formula	space group	system	method	remark	isotropic ²⁷Al hyperfine coupling a [MHz]	axial ²⁷Al hyperfine coupling b (A∥ = a + 2b) [MHz]
aluminium nitride	-	Fe_Al, charge +1, spin 2, about C3v symmetry, nucleus: Al with 4 N at 1.87 to 1.95 Å, 3.12 Å from the atom with the most spin, mean of 3 alike	r2SCAN on HSE06 geometries	the isotropic part lacks core polarization	4.55	0.79
θ-aluminium oxide	#12	(F_O + F_O) complex, charge +1, spin 1/2, on the O site with 3 Al at a mean 1.83 Å and the O site with 3 Al at a mean 1.79 Å, about C1 symmetry, nucleus: Al with 3 O at 1.75 to 1.80 Å and 1 F at 1.98 Å, 2.71 Å from the atom with the most spin	DD-PBE0 on HSE06 geometries	this charge is never the stable one; the isotropic part lacks core polarization	359	22.5